[HISS] α-quartz SiO2 (P3221, trigonal), Ga_Si defect, overall spin moment 2 μB when the defect charge is +1, 1 μB when it is 0, metastable arrangement when it is 0 (remark: from an extrapolated curve; such barriers missed their lab check, and real ones can be far lower): classical activation energy for hole capture at charge 0, from the CC diagram = 0.09 eV, Marcus barrier height for hole trapping at the defect with charge 0 = 0.10 eV
[HSE] baddeleyite-type HfO2, F_O-H_i pair, O sublattice position coordinated by 3 Hf atoms, mean separation 2.08 Å, total spin magnetization 1 μB (charge state +1), 0 μB (charge state 0), metastable state of the +1 defect (remark: one charge is never the lowest (negative U); one vibration describes it poorly; the host also self-traps holes; such barriers missed their lab check, and real ones can be far lower): classical activation energy for hole capture at charge 0, from the CC diagram = 0.09 eV, Marcus barrier height for hole trapping at the defect with charge 0 = 0.00 eV
[r²SCAN] zinc-blende Si0.5Ge0.5 (F-43m, cubic), B_Ge-V_Si pair, ordered compound, not a random alloy, M_tot(q = 0) = 1 μB, M_tot(q = -1) = 2 μB (remark: the spin is unsure; from an extrapolated curve; such barriers missed their lab check, and real ones can be far lower): classical thermal barrier for electron capture from the 1D configuration-coordinate model, starting charge state 0 = 0.48 eV
[HSE] c-Si, Pt_Si defect, total magnetic moment 0 μB for q = 0 and 1 μB for q = -1 (remark: the spin is unsure; the carrier changes its orbital on the way; from an extrapolated curve; such barriers missed their lab check, and real ones can be far lower): classical thermal barrier for electron capture from the 1D configuration-coordinate model, starting charge state 0 = 0.02 eV